With ωB97M-V//ωB97X-D3(BJ), we obtain for the reaction IrHCl3⁺(g) → IrCl3⁺(g) + H(g) (remark: not checked against measurements; a ground state's spin is unsure) a dissociation energy at 0 K of 2.92 eV.
With ωB97M-V//ωB97X-D3(BJ), we obtain for loss of neutral PH3 from gas-phase Ag(PH3)⁺ to give Ag⁺ (remark: not checked against measurements) a dissociation energy at 0 K of 1.77 eV.